Simulation summary

NbMoN$_{2}$ [P6$_{3}$/mmc, hexagonal] | DFT-PBE | average volume per atom: 10.4 A^3/atom
GeS [R3m] | DFT-PBEsol | min. optical phonon freq. at Γ (imag. as negative): 94.46 1/cm
SrCaHfAlO$_{6}$ [F$\bar{4}$3m, cubic], biaxially strained by -4.5% in the (001) plane | optB88-vdW | calculated band-gap energy: 0.00 eV
Ga3AlB2N6 [Amm2] | rev-vdW-DF2 (remark: doubtful) | harmonic average of the effective mass of holes over crystal directions: 0.601 m0
Zr2Sn2SSe7 [Cm], -1.5% biaxial strain in the (100) plane | PBE+D3(BJ) | ΔE vs. the undeformed cell: 3.535 meV atom⁻¹ | average in-plane stress (σ$_{xx}$ + σ$_{yy}$)/2 (tensile > 0): -1.478 GPa
AgInAsI [R3m, rhombohedral] | DFT (LDA) | lattice parameter a: 4.312 Å | length of lattice vector c: 22.19 Å | crystallographic density D$_{x}$: 5.920 g cm⁻³ | ⟨d$_{NN}$⟩: 2.584 Å | shortest As nearest-neighbour distance: 2.476 Å | longest As bond length in the first coordination shell: 2.591 Å
La$_{11}$CrNi$_{3}$Ge$_{6}$ [Cm, monoclinic] | DFT-PBE | highest spin moment of any atom: 3.020 μB
CoCrS$_{2}$I$_{2}$, nanosheet | DFT-HSE06 | magnetic moment: 0.50 μB/atom
Mg2NCl [R-3m], +3% shear strain between [11-20] and [1-100] | DFT-PBEsol (remark: doubtful) | harmonic average of the effective mass of holes over crystal directions: 0.676 m0
Co2SnWO7 [Cm] | DFT-PBEsol | magnetic moment: 0.55 μB/atom
cubic PbTiO$_{3}$ | DFT-PBEsol | harmonic average of the effective mass of holes over crystal directions: 0.426 m0
Mg$_{6}$S$_{5}$Se [P3m1, trigonal] | DFT-PBEsol | average volume per atom: 23.1 A^3/atom
Mg2ZrSnO6 [I4/m] | DFT-PBEsol (remark: doubtful) | harmonic average of the effective mass of holes over crystal directions: 1.299 m0
bcc Fe, uniaxially strained by -1.2% along [001] | DFT-PBEsol | crystallographic density D$_{x}$: 8.604 g cm⁻³ | ⟨d$_{NN}$⟩: 2.410 Å | shortest Fe nearest-neighbour distance: 2.410 Å | longest Fe bond length in the first coordination shell: 2.410 Å | mean lateral strain ε$_{lat}$: 0.398 %; vs experimental value: unstrained Fe (bcc, Im-3m): density 7.9 g/cm³ (298 K)
Ge4SSe2Te [Pm], +2.4% uniaxial strain along [100] | PBE0@PBE (remark: doubtful: the k-points may have missed a band edge, or a crossing of bands) | calculated E$_{g}$ (direct): 1.923 eV
ZrGeSi$_{2}$O$_{8}$ [C2, monoclinic] | PBE0@PBE | calculated E$_{g}$ (direct): 7.321 eV
gray tin (Sn) | DFT-PBE (remark: doubtful) | N(E) within ~0.2 eV of E$_{F}$: 0.046 states/eV per atom
PbSnO3 [P4mm] | rVV10 | crystallographic density D$_{x}$: 8.599 g cm⁻³ | ⟨d$_{NN}$⟩: 2.173 Å | lattice parameter a: 4.142 Å | d$_{avg}$ (Sn site to first-shell neighbours): 2.036 Å; vs experimental value: PbSnO3 (phase not stated): density 8.1 g/cm³
WP$_{2}$ [C2/m, monoclinic], uniaxially strained by +3% along [001] | r2SCAN+rVV10 | N(E) within ~0.2 eV of E$_{F}$: 0.200 states/eV per atom
Nb$_{2}$PtPdSi$_{2}$ [Pmn2$_{1}$, orthorhombic], biaxially strained by +1% in the (001) plane | DFT-PBEsol | longest Nb bond length in the first coordination shell: 3.465 Å | strain perpendicular to the (001) plane: -0.841 %
ordered In$_{0.8}$Al$_{0.2}$Sb [R3m, rhombohedral] | PET-OMAD-S (machine-learned potential) | compression modulus: 42 GPa
LaRh$_{2}$B$_{2}$C [I4/mmm, tetragonal] | DFT-PBE | c-axis resistivity scaling figure of merit (ρ$_{0λ}$): 19.65 10⁻¹⁶ Ω m²
Mg2TiGeO6 [R3] | rigid-ion Morse (force field) | elastic constant C$_{44}$: 59.89 GPa | Poisson's ratio from the Hill-averaged bulk and shear moduli: 0.292 | polycrystalline longitudinal sound velocity: 8.191 km/s | aggregate shear-wave velocity V$_{S}$: 4.437 km/s | Debye temperature from elastic wave velocities: 678.8 K
SmLaRh$_{2}$Ni$_{2}$ [Imm2, orthorhombic], in the unit cell of SmLaRh$_{2}$Pt$_{2}$ | PBE+U | N(E) within ~0.2 eV of E$_{F}$: 0.717 states/eV per atom | near-E$_{F}$ spin polarization: 15.79 % | highest spin moment of any atom: 5.863 μB
HfSTe, sheet, +1.5% biaxial strain in its plane | HSE06@PBE (remark: doubtful) | electron affinity χ: 4.90 eV
Li$_{3}$Br$_{2}$I [I4/mmm, tetragonal] | MACE-MPA-0 (machine-learned potential) | formation energy: -1.53 eV per atom
ordered AlP$_{0.5}$As$_{0.5}$ [P$\bar{4}$m2, tetragonal], uniaxially strained by +2% along [110] | DFT-PBEsol | min. optical phonon freq. at Γ (imag. as negative): 84.43 1/cm
Cs$_{6}$OI$_{4}$ [R$\bar{3}$c, rhombohedral] | DFT-PBE | modulus of rigidity (Hill average): 4.81 GPa | Hill-averaged Young's modulus: 12.00 GPa | elastic constant C$_{11}$: 13.18 GPa | elastic constant C$_{12}$: 4.66 GPa | elastic constant C$_{13}$: 4.40 GPa
Cs$_{2}$SnCdI$_{6}$ [P4/m, tetragonal], biaxially strained by +0.75% in the (100) plane | DFT-PBEsol (remark: doubtful: it includes the strain energy of another functional's geometry) | ΔE vs. the undeformed cell: 2.104 meV atom⁻¹
Ag2AlInTe4 [I-4], -1.6% biaxial strain in the (001) plane | DFT-r2SCAN | average volume per atom: 32.0 A^3/atom
YCuOTe [Pmm2, orthorhombic] | DFT-PBE (remark: without LO-TO splitting) | highest-frequency Γ mode without LO–TO splitting: 416 1/cm
ZrSiC$_{2}$ [P6$_{3}$mc, hexagonal] | PW91 | electron band mass: 0.24 m0